GaN, Fe interstitial defect (Fe_i), charge state +3, 5 unpaired electrons by GGA-PBEsol → radial distance R of the 3 nearest N atoms from Fe 1.93 angstrom, Fe–N bond-stretching force constant (3 nearest N neighbours) 8.7 eV/Å², radial distance R of the 3 nearest Ga atoms from Fe 2.43 angstrom, Fe–Ga bond-stretching force constant (3 nearest Ga neighbours) 7.1 eV/Å², distance from Fe to each of its 4th through 6th closest Ga neighbors 2.49 angstrom, bond-stretching force constant k between Fe and its 4th through 6th closest Ga atoms 6.0 eV/Å²